HSE06 gives tetragonal (P42/nmc) HfO2 with Al on 6.25% of the cation sites and Nb on 6.25% of the cation sites (stress-free, one quasi-random Hf28Al2Nb2O64 cell) (remark: the same calculation in r2SCAN+rVV10 missed its lab check; the tetragonal cell is distorted, and is tetragonal only on average; the cell is held, and may deform if free) a mean static permittivity (at fixed strain) of 22.4, a lowest principal static permittivity (at fixed strain) of 16.1, a middle principal static permittivity (at fixed strain) of 24.3 and a highest principal static permittivity (at fixed strain) of 26.8.